Calculated properties

According to scalar-relativistic r2SCAN, a two-atom system of uncharged S and K in free space (lowest-energy spin-unrestricted solution found) has a mean-square total spin ⟨S²⟩ at a distance of 0.45 Å of 0.75, a mean-square total spin ⟨S²⟩ at a distance of 0.5 Å of 0.75, a mean-square total spin ⟨S²⟩ at a distance of 0.6 Å of 0.75, a mean-square total spin ⟨S²⟩ at a distance of 0.7 Å of 3.76, a mean-square total spin ⟨S²⟩ at a distance of 0.8 Å of 3.87 and a mean-square total spin ⟨S²⟩ at a distance of 0.9 Å of 0.75. According to scalar-relativistic r2SCAN, a two-atom system of uncharged Cl and Tc in free space (lowest-energy spin-unrestricted solution found) has a mean-square total spin ⟨S²⟩ at a distance of 0.25 Å of 6.08, a mean-square total spin ⟨S²⟩ at a distance of 0.3 Å of 6.01, a mean-square total spin ⟨S²⟩ at a distance of 0.35 Å of 2.04, a mean-square total spin ⟨S²⟩ at a distance of 0.4 Å of 2.03, a mean-square total spin ⟨S²⟩ at a distance of 0.45 Å of 2.01 and a mean-square total spin ⟨S²⟩ at a distance of 0.5 Å of 2.02. At the scalar-relativistic r2SCAN level, a two-atom system of uncharged Zr and Lu in free space (lowest-energy spin-unrestricted solution found) shows a mean-square total spin ⟨S²⟩ at a distance of 2.4 Å of 8.78. According to scalar-relativistic r2SCAN, a two-atom system of uncharged B and Hg in free space (lowest-energy spin-unrestricted solution found) has a mean-square total spin ⟨S²⟩ at a distance of 0.5 Å of 0.76, a mean-square total spin ⟨S²⟩ at a distance of 0.6 Å of 3.75, a mean-square total spin ⟨S²⟩ at a distance of 0.7 Å of 0.76, a mean-square total spin ⟨S²⟩ at a distance of 0.8 Å of 0.75, a mean-square total spin ⟨S²⟩ at a distance of 0.9 Å of 0.75 and a mean-square total spin ⟨S²⟩ at a distance of 1 Å of 0.75. At the scalar-relativistic r2SCAN level, a two-atom system of uncharged S and Ru in free space (lowest-energy spin-unrestricted solution found) shows a mean-square total spin ⟨S²⟩ at a distance of 0.6 Å of 0.00, a mean-square total spin ⟨S²⟩ at a distance of 0.7 Å of 0.00, a mean-square total spin ⟨S²⟩ at a distance of 0.8 Å of 2.01, a mean-square total spin ⟨S²⟩ at a distance of 0.9 Å of 2.02, a mean-square total spin ⟨S²⟩ at a distance of 1 Å of 2.02 and a mean-square total spin ⟨S²⟩ at a distance of 1.1 Å of 2.01. At the scalar-relativistic r2SCAN level, a two-atom system of uncharged Ar and Xe in free space (lowest-energy spin-unrestricted solution found) shows a mean-square total spin ⟨S²⟩ at a distance of 2 Å of 0.00, a mean-square total spin ⟨S²⟩ at a distance of 2.2 Å of 0.00, a mean-square total spin ⟨S²⟩ at a distance of 2.4 Å of 0.00, a mean-square total spin ⟨S²⟩ at a distance of 2.6 Å of 0.00, a mean-square total spin ⟨S²⟩ at a distance of 2.8 Å of 0.00 and a mean-square total spin ⟨S²⟩ at a distance of 3 Å of 0.00. According to scalar-relativistic r2SCAN, a two-atom system of uncharged Br and Rb in free space (lowest-energy spin-unrestricted solution found) has a mean-square total spin ⟨S²⟩ at a distance of 2.2 Å of 0.00 and a mean-square total spin ⟨S²⟩ at a distance of 2.4 Å of 0.00. According to scalar-relativistic r2SCAN, an isolated pair of neutral Sc atoms (lowest electronic state found, spin-unrestricted) has a mean-square total spin ⟨S²⟩ at a distance of 1.1 Å of 6.01, a mean-square total spin ⟨S²⟩ at a distance of 1.2 Å of 6.00, a mean-square total spin ⟨S²⟩ at a distance of 1.3 Å of 6.00, a mean-square total spin ⟨S²⟩ at a distance of 1.4 Å of 6.01, a mean-square total spin ⟨S²⟩ at a distance of 1.5 Å of 6.01 and a mean-square total spin ⟨S²⟩ at a distance of 1.6 Å of 6.01.